Computed values

ordered AlAs0.5P0.5 in R-3m by PBE -> ΔH_f -0.27 eV per atom